Simulation summary

Compound	Space group	Theory	Result
Cs<sub>2</sub>HgCdCl<sub>6</sub>	Fm-3m	r²SCAN+rVV10	average Bader charge of Cs 0.88 e; average Bader charge of Hg 0.98 e; average Bader charge of Cd 1.23 e; average Bader charge of Cl -0.66 e
Mg<sub>2</sub>Ag<sub>3</sub>Zn	Cmmm	r²SCAN	average Bader charge of Mg 1.56 e; average Bader charge of Ag -1.09 e; average Bader charge of Zn 0.15 e
CsHP<sub>2</sub>O<sub>6</sub>	P-1	r²SCAN	average Bader charge of Cs 0.93 e; average Bader charge of H 0.68 e; average Bader charge of P 3.86 e; average Bader charge of O -1.55 e
Ca<sub>2</sub>RhAl<sub>3</sub>	P6<sub>3</sub>/mmc	r²SCAN	average Bader charge of Ca 1.29 e; average Bader charge of Rh -2.88 e; average Bader charge of Al 0.10 e
LaCo<sub>6</sub>Ge<sub>6</sub>	P6/mmm	r²SCAN	average Bader charge of La 1.35 e; average Bader charge of Co -0.09 e; average Bader charge of Ge -0.14 e
C<sub>16</sub>H<sub>10</sub>AgF<sub>6</sub>N<sub>4</sub>O<sub>2</sub>Sb	P-1	r²SCAN+rVV10	average Bader charge of F -0.73 e
Ca<sub>2</sub>MgTaO<sub>6</sub>	P2<sub>1</sub>/c	r²SCAN	average Bader charge of Ca 1.61 e; average Bader charge of Mg 1.76 e; average Bader charge of Ta 2.98 e; average Bader charge of O -1.33 e
Ta<sub>4</sub>Nb<sub>3</sub>V	P4/mmm	r²SCAN	average Bader charge of Ta -0.14 e; average Bader charge of Nb 0.09 e; average Bader charge of V 0.28 e
Hf<sub>4</sub>Sn<sub>2</sub>CN	P-3m1	r²SCAN	average Bader charge of Hf 1.57 e; average Bader charge of Sn -1.01 e; average Bader charge of C -2.26 e; average Bader charge of N -2.02 e
TiCu<sub>4</sub>Zn	F-43m	r²SCAN	average Bader charge of Ti 1.43 e; average Bader charge of Cu -0.37 e; average Bader charge of Zn 0.03 e
V<sub>3</sub>Cr<sub>2</sub>B<sub>6</sub>	Cmmm	r²SCAN	average Bader charge of V 1.22 e; average Bader charge of Cr 0.73 e; average Bader charge of B -0.86 e
BaRh<sub>2</sub>Bi<sub>2</sub>	P2<sub>1</sub>/m	r²SCAN+rVV10	average Bader charge of Ba 1.26 e; average Bader charge of Rh -0.69 e; average Bader charge of Bi 0.06 e
In<sub>3</sub>NpCl<sub>6</sub>	P2<sub>1</sub>/c	r²SCAN+U	average Bader charge of In 0.81 e; average Bader charge of Np 2.10 e; average Bader charge of Cl -0.76 e
Sc8IrAl2	Immm	r²SCAN	average Bader charge of Sc 1.15 e; average Bader charge of Ir -3.80 e; average Bader charge of Al -2.70 e
Hf<sub>2</sub>TaBi	P4/mmm	r²SCAN	average Bader charge of Hf 0.86 e; average Bader charge of Ta -0.56 e; average Bader charge of Bi -1.15 e
C<sub>7</sub>H<sub>5</sub>Cl<sub>6</sub>OSb	P2<sub>1</sub>/m	r²SCAN+rVV10	average Bader charge of Sb 2.45 e; average Bader charge of H 0.10 e; average Bader charge of C 0.13 e; average Bader charge of O -1.22 e; average Bader charge of Cl -0.44 e
Y<sub>11</sub>Ir<sub>4</sub>In<sub>9</sub>	Cmmm	r²SCAN	average Bader charge of Y 1.55 e; average Bader charge of Ir -2.02 e; average Bader charge of In -0.99 e
Zn2OF2	Ibam	r²SCAN	average Bader charge of Zn 1.41 e; average Bader charge of O -1.26 e; average Bader charge of F -0.78 e
C<sub>10</sub>H<sub>14</sub>N<sub>3</sub>NaO<sub>5</sub>S	P-1	r²SCAN+rVV10	average Bader charge of Na 0.88 e; average Bader charge of C 0.42 e; average Bader charge of O -1.26 e; average Bader charge of N -1.01 e; average Bader charge of H 0.31 e; average Bader charge of S -0.16 e
V<sub>4</sub>MoIr<sub>5</sub>	P4/mmm	r²SCAN	average Bader charge of V 1.22 e; average Bader charge of Mo 0.85 e; average Bader charge of Ir -1.15 e
Ni<sub>12</sub>IrCu<sub>3</sub>	P4/mmm	r²SCAN	average Bader charge of Ni 0.03 e; average Bader charge of Ir -0.50 e; average Bader charge of Cu 0.04 e
(NH<sub>4</sub>)<sub>2</sub>CrF<sub>6</sub>	P-3m1	r²SCAN+U+rVV10	average Bader charge of N -1.13 e; average Bader charge of H 0.51 e; average Bader charge of Cr 2.33 e; average Bader charge of F -0.69 e
Sr<sub>2</sub>PdTiO<sub>6</sub>	P2<sub>1</sub>/c	r²SCAN	average Bader charge of Sr 1.63 e; average Bader charge of Pd 1.54 e; average Bader charge of Ti 2.31 e; average Bader charge of O -1.19 e
VIrZn2	F-43m	r²SCAN	average Bader charge of V 1.14 e; average Bader charge of Ir -1.58 e; average Bader charge of Zn 0.22 e